Calculated properties

When tetragonal Sc4SiTe3 (space group I4/mmm) is calculated with MACE-MPA-0 (machine-learned potential), the C44 is 28.11 GPa, the Voigt-Reuss-Hill Poisson ratio ν_VRH is 0.241, the aggregate compressional wave velocity VP is 4.786 km s⁻¹, the polycrystalline transverse sound velocity is 2.794 km s⁻¹ and the θD^el is 317.8 K.
When hexagonal Ru3Sc3BP2 (space group P-62m) is calculated with SevenNet-0 (machine-learned potential), the C44 is 79.20 GPa, the Voigt-Reuss-Hill Poisson ratio ν_VRH is 0.368, the aggregate compressional wave velocity VP is 6.155 km s⁻¹, the polycrystalline transverse sound velocity is 2.811 km s⁻¹ and the θD^el is 390.2 K.
We ran EAM (force field) on NiAgCu2 (space group R3m) and found that its C44 is 30.72 GPa, its Voigt-Reuss-Hill Poisson ratio ν_VRH is 0.379, its aggregate compressional wave velocity VP is 4.164 km s⁻¹, its polycrystalline transverse sound velocity is 1.837 km s⁻¹ and its θD^el is 260.5 K.
When rhombohedral Al6NiCo (space group R3m) is calculated with EAM (force field), the C44 is 28.36 GPa, the Voigt-Reuss-Hill Poisson ratio ν_VRH is 0.314, the aggregate compressional wave velocity VP is 5.387 km s⁻¹, the polycrystalline transverse sound velocity is 2.807 km s⁻¹ and the θD^el is 376.4 K.